ScAuSnS2Se(0 1 0) slab (space group Cmcm, No. 63), thickness t = 21.0 Å
functional: vdW-DF2
remark: doubtful: it includes the strain energy of another functional's geometry
surface energy: 0.3 J m-2